Calculations on LaAgSeSO8 in P3m1 (+2.4% biaxial strain in the (0001) plane) with HSE06 yield an out-of-plane strain ε⊥ for the (0001) orientation of -2.404 %.
With r²SCAN, we obtain for Cu₄Ag₃Sn₃ in P3m1, trigonal (-4.5% equibiaxial strain in (0001)) an out-of-plane strain ε⊥ for the (0001) orientation of 5.718 %.
With r²SCAN+D3(BJ), we obtain for ordered SnTe₀.₂₅S₁.₇₅ in P3m1, trigonal (+3% equibiaxial strain in (0001)) an out-of-plane strain ε⊥ for the (0001) orientation of -2.882 %.
Calculations on TaSn₂SSe₅ in P3m1, trigonal (-2.25% equibiaxial strain in (0001)) with r²SCAN+D3(BJ) yield an out-of-plane strain ε⊥ for the (0001) orientation of 1.432 %.
With r²SCAN, we obtain for InAlSb2 in R3m (+2% biaxial strain in the (0001) plane) an out-of-plane strain ε⊥ for the (0001) orientation of -1.049 %.
With r²SCAN, we obtain for InGa₆N₄As₃ in R3m, rhombohedral (+1% equibiaxial strain in (0001)) an out-of-plane strain ε⊥ for the (0001) orientation of -0.485 %.
With r²SCAN, we obtain for Ba₄ZrTaRu₂O₁₂ in R-3m, rhombohedral (+0.5% equibiaxial strain in (0001)) an out-of-plane strain ε⊥ for the (0001) orientation of -0.356 %.
Calculations on Ir₂CuAl₄ in R-3m, rhombohedral (+1.5% equibiaxial strain in (0001)) with r²SCAN yield an out-of-plane strain ε⊥ for the (0001) orientation of -0.973 %.
With r²SCAN, we obtain for FeZn2Al6 in P-62m (-1% biaxial strain in the (0001) plane) an out-of-plane strain ε⊥ for the (0001) orientation of 0.750 %.
Calculations on CaIrO3 in P6322 (+0.5% biaxial strain in the (0001) plane) with r²SCAN yield an out-of-plane strain ε⊥ for the (0001) orientation of -0.275 %.
With HSE06, we obtain for ordered CdBe₂Se₁.₅Te₁.₅ in P3m1, trigonal (+2.4% equibiaxial strain in (0001)) an out-of-plane strain ε⊥ for the (0001) orientation of -1.180 %.
Calculations on ordered Mg₀.₂₅Cd₀.₇₅S₀.₅Se₀.₅ in R3m, rhombohedral (+1% equibiaxial strain in (0001)) with HSE06 yield an out-of-plane strain ε⊥ for the (0001) orientation of -0.799 %.
Calculations on BC₂V₆ in R-3, rhombohedral (-0.5% equibiaxial strain in (0001)) with r²SCAN yield an out-of-plane strain ε⊥ for the (0001) orientation of 0.207 %.
With PBEsol, we obtain for MgMoN2 in P63/mmc (+3% biaxial strain in the (0001) plane) an out-of-plane strain ε⊥ for the (0001) orientation of -0.971 %.
Calculations on NiTi in P-3, trigonal (+2% equibiaxial strain in (0001)) with r²SCAN yield an out-of-plane strain ε⊥ for the (0001) orientation of -2.730 %.
With r²SCAN, we obtain for In4Al2NAs5 in P3m1 (-3% biaxial strain in the (0001) plane) an out-of-plane strain ε⊥ for the (0001) orientation of 1.632 %.
With r²SCAN, we obtain for Ta3Nb4Co6 in R-3m (-0.75% biaxial strain in the (0001) plane) an out-of-plane strain ε⊥ for the (0001) orientation of 0.618 %.
With r²SCAN, we obtain for Ca₃PdGa₃Ge₂ in P-62m, hexagonal (+1% equibiaxial strain in (0001)) an out-of-plane strain ε⊥ for the (0001) orientation of -0.582 %.
With r²SCAN, we obtain for In6GaAs6Sb in R3m (+1.2% biaxial strain in the (0001) plane) an out-of-plane strain ε⊥ for the (0001) orientation of -0.672 %.
With r²SCAN, we obtain for Ti2SnN in P63/mmc (+2% biaxial strain in the (0001) plane) an out-of-plane strain ε⊥ for the (0001) orientation of -1.288 %.
With PBEsol, we obtain for D019 Fe3Ga in P63/mmc (-3% biaxial strain in the (0001) plane) an out-of-plane strain ε⊥ for the (0001) orientation of 1.598 %.
With HSE06+D3, we obtain for WSSe in P3m1, trigonal (+1.5% equibiaxial strain in (0001)) an out-of-plane strain ε⊥ for the (0001) orientation of -0.750 %.
Calculations on Ta₃MoN₂ in P3m1, trigonal (+1.5% equibiaxial strain in (0001)) with r²SCAN yield an out-of-plane strain ε⊥ for the (0001) orientation of -1.656 %.
With HSE06, we obtain for LiLuS₂ in R-3m, rhombohedral (-3% equibiaxial strain in (0001)) an out-of-plane strain ε⊥ for the (0001) orientation of 1.557 %.
Calculations on Mg₂SiO₄ in P-3m1, trigonal (-2.4% equibiaxial strain in (0001)) with HSE06 yield an out-of-plane strain ε⊥ for the (0001) orientation of 0.890 %.
With r²SCAN, we obtain for SrCu₂GeSb₂ in P-3m1, trigonal (-1% equibiaxial strain in (0001)) an out-of-plane strain ε⊥ for the (0001) orientation of 1.454 %.
With PBEsol, we obtain for MnO in R-3m (-2.4% biaxial strain in the (0001) plane) (remark: doubtful) an out-of-plane strain ε⊥ for the (0001) orientation of 2.833 %.
With r²SCAN, we obtain for LaLuAsBi in R3m, rhombohedral (-1.5% equibiaxial strain in (0001)) an out-of-plane strain ε⊥ for the (0001) orientation of 1.284 %.
With r²SCAN+rVV10, we obtain for Nb₂MoReSe₈ in P3m1, trigonal (-3% equibiaxial strain in (0001)) an out-of-plane strain ε⊥ for the (0001) orientation of 1.008 %.
With r²SCAN, we obtain for NiAg4Al5 in P3m1 (-1% biaxial strain in the (0001) plane) an out-of-plane strain ε⊥ for the (0001) orientation of 0.895 %.
Calculations on Sn2Ge2Si3 in R3m (+1.6% biaxial strain in the (0001) plane) with r²SCAN yield an out-of-plane strain ε⊥ for the (0001) orientation of -0.614 %.
With r²SCAN, we obtain for YNi₄B in P6/mmm, hexagonal (+1% equibiaxial strain in (0001)) an out-of-plane strain ε⊥ for the (0001) orientation of -0.648 %.